Calculated properties

crystal & system & method & remark & ΔEf(q = +4) with the Fermi energy at the VBM [eV] & ΔEf(q = +3) with the Fermi energy at the VBM [eV] & ΔEf(q = +2) with the Fermi energy at the VBM [eV] & ΔEf(q = +1) with the Fermi energy at the VBM [eV] & ΔEf(q = 0) with the Fermi energy at the VBM [eV] & ΔEf(q = -1) with the Fermi energy at the VBM [eV] \\
\hline
tetragonal PTO & Ru substituting for Pb (Ru_Pb), in the growth that favours it most, with chemical potentials relative to the elements of 0 eV for Ru and -0.9 eV for Pb & r²SCAN with HSE06 band edges & not checked against measurements & -1.33 & -0.32 & 0.16 & 0.69 & 2.19 & 4.07 \\